First-principles data

unmodified cobalt (0001), ordered monolayer of the phosphonic acid C11H25O4P (R-PO(OH)2 → RPO3H* + ½ H2, R = 11-hydroxyundecyl), areal density 3.17 nm⁻², 1-molecule supercell by r²SCAN+rVV10 on rev-vdW-DF2 geometries (remark: this kind of calculation missed its lab check; such changes were mostly too negative) -> overlayer-induced change in work function ΔW -0.62 eV
Al<sub>2</sub>O<sub>3</sub>(0001) (α phase, clean surface), ordered monolayer of the carboxylic acid C13H23F3O2 (R-COOH → RCOO* + H*, R = 12,12,12-trifluorododecyl, H* on a surface anion), areal density 3.83 nm⁻², 3-molecule supercell by r²SCAN+rVV10 on rev-vdW-DF2 geometries (remark: this kind of calculation missed its lab check; such changes were mostly too negative; includes a rearrangement of the surface; a surface atom has sunk, which raises the work function, and another form may be as low) -> change in work function after coating, taken as the vacuum-level step with band bending neglected 1.75 eV
bare W(110), ordered monolayer of the phosphonic acid C6H7O3P (R-PO(OH)2 → RPO3H* + ½ H2, R = phenyl), 4.72 molecules per nm², 2 per cell by r²SCAN+rVV10 on rev-vdW-DF2 geometries (remark: this kind of calculation missed its lab check; such changes were mostly too negative) -> overlayer-induced change in work function ΔW -3.26 eV
bare Ag(111), ordered monolayer of the carboxylic acid C5H10O2 (R-COOH → RCOO* + ½ H2, R = butyl), 4.63 molecules per nm², 1 per cell by rev-vdW-DF2 (remark: this kind of calculation missed its lab check; such changes were mostly too negative) -> overlayer-induced change in work function ΔW -0.49 eV
clean Cu<sub>2</sub>O(111), ordered monolayer of the phosphonic acid C4H11O3P (R-PO(OH)2 → RPO3H* + H*, R = butyl, H* on a surface anion), areal density 4.84 nm⁻², 3-molecule supercell by rev-vdW-DF2 (remark: this kind of calculation missed its lab check; such changes were mostly too negative; a non-stoichiometric surface may be more stable; not every molecule is bonded to the surface; protons moved, so the layer isn't quite the equation's product; includes a rearrangement of the surface) -> change in work function after coating, taken as the vacuum-level step with band bending neglected -1.31 eV
bare Ru(0001), ordered monolayer of the thiol C10H5F17S (R-SH → RS* + ½ H2, R = 1H,1H,2H,2H-perfluorodecyl), 2.27 molecules per nm², 1 per cell by rev-vdW-DF2 (remark: this kind of calculation missed its lab check; such changes were mostly too negative) -> overlayer-induced change in work function ΔW -0.36 eV
bare rutile TiO2(110), ordered monolayer of the phosphonic acid C8H19O3P (R-PO(OH)2 → RPO3H* + H*, R = octyl, H* on a surface anion), areal density 5.23 nm⁻², 2-molecule supercell by BEEF-vdW on rev-vdW-DF2 geometries (remark: this kind of calculation missed its lab check; sensitive to the slab's thickness; such changes were mostly too negative; not every molecule is bonded to the surface; protons moved, so the layer isn't quite the equation's product) -> change in work function after coating, taken as the vacuum-level step with band bending neglected -1.08 eV
α-cristobalite SiO<sub>2</sub>(101) slab with a single-silanol surface coverage of 4.9 per nm², ordered monolayer of the aminosilane C15H36N2Si (O-H* + R-SiMe2(NMe2) → O-SiMe2R* + HNMe2, R = 11-aminoundecyl), areal density 2.45 nm⁻², 2-molecule supercell by optB88-vdW on rev-vdW-DF2 geometries (remark: this kind of calculation missed its lab check; such changes were mostly too negative) -> change in work function after coating, taken as the vacuum-level step with band bending neglected -1.52 eV
unmodified copper (111), ordered monolayer of C6H6O (R-OH → RO* + ½ H2, R = phenyl), areal density 3.64 nm⁻², 1-molecule supercell by optB88-vdW on rev-vdW-DF2 geometries (remark: this kind of calculation missed its lab check; such changes were mostly too negative; noisy by about 0.05 eV) -> overlayer-induced change in work function ΔW -0.52 eV
unmodified molybdenum (110), ordered monolayer of the carboxylic acid C13H10O2 (R-COOH → RCOO* + ½ H2, R = biphenyl-4-yl), areal density 4.77 nm⁻², 2-molecule supercell by BEEF-vdW on rev-vdW-DF2 geometries (remark: this kind of calculation missed its lab check; such changes were mostly too negative) -> overlayer-induced change in work function ΔW -1.80 eV
bare wurtzite ZnO(10-10), ordered monolayer of the thiol C8H18S (R-SH → RS* + H*, R = octyl, H* on a surface anion), areal density 2.98 nm⁻², 1-molecule supercell by rev-vdW-DF2 (remark: this kind of calculation missed its lab check; such changes were mostly too negative) -> change in work function after coating, taken as the vacuum-level step with band bending neglected -1.21 eV
clean (001) surface of monoclinic HfO<sub>2</sub>, ordered monolayer of the phosphonic acid C11H25O3P (R-PO(OH)2 → RPO3H* + H*, R = undecyl, H* on a surface anion), areal density 2.53 nm⁻², 2-molecule supercell by optB88-vdW on rev-vdW-DF2 geometries (remark: this kind of calculation missed its lab check; such changes were mostly too negative; protons moved, so the layer isn't quite the equation's product; includes a rearrangement of the surface) -> change in work function after coating, taken as the vacuum-level step with band bending neglected -2.00 eV
unmodified tantalum (110), ordered monolayer of the phosphonic acid C6H7O3P (R-PO(OH)2 → RPO3H* + ½ H2, R = phenyl), areal density 3.72 nm⁻², 2-molecule supercell by optB88-vdW on rev-vdW-DF2 geometries (remark: this kind of calculation missed its lab check; such changes were mostly too negative; noisy by about 0.05 eV) -> overlayer-induced change in work function ΔW -2.60 eV
unmodified gold (111), ordered monolayer of the alkyne C20H38 (R-C≡CH → RCC* + ½ H2, R = octadecyl), areal density 3.92 nm⁻², 2-molecule supercell by rev-vdW-DF2 (remark: this kind of calculation missed its lab check; such changes were mostly too negative; without the herringbone reconstruction) -> overlayer-induced change in work function ΔW -1.92 eV
H:Si(100)-(2×1) with one Si–H bond per dimer atom, ordered monolayer of the alkene C20H40 (Si-H* + R-CH=CH2 → Si-CH2CH2R*, R = octadecyl), areal density 3.38 nm⁻², 2-molecule supercell by BEEF-vdW on rev-vdW-DF2 geometries (remark: this kind of calculation missed its lab check; such changes were mostly too negative) -> change in work function after coating, taken as the vacuum-level step with band bending neglected -0.71 eV
clean (001) surface of monoclinic WO<sub>3</sub>, ordered monolayer of the thiol C11H24S (R-SH → RS* + H*, R = undecyl, H* on a surface anion), areal density 3.69 nm⁻², 2-molecule supercell by BEEF-vdW on rev-vdW-DF2 geometries (remark: this kind of calculation missed its lab check; such changes were mostly too negative; protons moved, so the layer isn't quite the equation's product) -> change in work function after coating, taken as the vacuum-level step with band bending neglected -1.90 eV